Simulation summary

| Compound | Case | Method | Remark | Upper temperature limit of the ALD window (scanned from 50 to 400 °C) [°C] |
|---|---|---|---|---|
| Rh(acac)(cod)/O2/H2 process for thermal Rh ALD on Rh(100) | doses: 10 Pa for 2 s then 100 Pa for 10 s then 100 Pa for 10 s, with 5 s purges, acac: acetylacetonate, cod: 1,5-cyclooctadiene | a mean-field microkinetic model on rev-vdW-DF2 (worse than guessing on published processes) | this model missed its lab check; the model has no sink for the precursor's carbon, so any that stays limits growth; no sign that the precursor is stable; saturation is unsure, as dense layers rebuild the surface; the precursor may go on decomposing, so the real window may end far lower; the film may be impure | 400 |
| thermal ALD of Mo on Mo(111) from Mo(PhEt)2, then O2, then H2 | doses: 10 Pa for 2 s then 100 Pa for 10 s then 100 Pa for 10 s, with 5 s purges, PhEt: ethylbenzene | a mean-field microkinetic model on r2SCAN+rVV10//rev-vdW-DF2 (worse than guessing on published processes) | this model missed its lab check; the precursor already loosens a ligand as it lands; the model has no sink for the precursor's carbon, so any that stays limits growth; no sign that the precursor is stable; saturation is unsure, as dense layers rebuild the surface; near this end, growth that counts as self-limited may still rise with the dose | 400 |
| Pt thermal ALD process Pt(CH3)2(CO)2/O2/NH3 on Pt(111) | doses: 10 Pa for 2 s then 100 Pa for 10 s then 100 Pa for 10 s, with 5 s purges | a mean-field microkinetic model on rev-vdW-DF2 (worse than guessing on published processes) | this model missed its lab check; the model has no sink for the precursor's carbon, so any that stays limits growth; no sign that the precursor is stable; saturation is unsure, as dense layers rebuild the surface; rests on which adsorbates are assumed to crowd each other; the precursor may go on decomposing, so the real window may end far lower; the film may be impure | 400 |
| thermal ALD of TiN on N/Ti-terminated TiN(100) from Ti(CH3)Cl3, then H2, then NH3 | doses: 10 Pa for 2 s then 100 Pa for 10 s then 100 Pa for 10 s, with 5 s purges | a mean-field microkinetic model on optB88-vdW//rev-vdW-DF2 (worse than guessing on published processes) | this model missed its lab check; the model lacks some of a nitride's states, so a lack of growth may be false; growth from the precursor alone may be false; the model has no sink for the precursor's carbon, so any that stays limits growth; no sign that the precursor is stable | 400 |
| three-reactant thermal ALD of copper on the Cu(111) facet, with a [CuCl]3 dose, then a HI dose, then a H2 dose | doses: 10 Pa for 2 s then 100 Pa for 10 s then 100 Pa for 10 s, with 5 s purges | a mean-field microkinetic model on rev-vdW-DF2 (worse than guessing on published processes) | this model missed its lab check; growth may be false or begin too cold, as the functionals may put it too far downhill; by-products leave only because the model's crowding weakens their binding | 400 |
| thermal ALD of Ni on Ni(111) using nickelocene followed by O2 | doses: 10 Pa for 2 s then 100 Pa for 10 s, with 5 s purges | a mean-field microkinetic model on rev-vdW-DF2 (worse than guessing on published processes) | this model missed its lab check; the growth of metal is probably false, as such processes give oxides; may miss an oxide, with no Hubbard U; the model has no sink for the precursor's carbon, so any that stays limits growth; no sign that the precursor is stable; saturation is unsure, as dense layers rebuild the surface; the precursor may go on decomposing, so the real window may end far lower; the film may be impure; the window has gaps | 400 |
| thermal ALD of Ir on Ir(111) from IrH(CO)4, then O2, then CH3OH | doses: 10 Pa for 2 s then 100 Pa for 10 s then 100 Pa for 10 s, with 5 s purges | a mean-field microkinetic model on r2SCAN+rVV10//rev-vdW-DF2 (worse than guessing on published processes) | this model missed its lab check; the model has no sink for the precursor's carbon, so any that stays limits growth; no sign that the precursor is stable | 75 |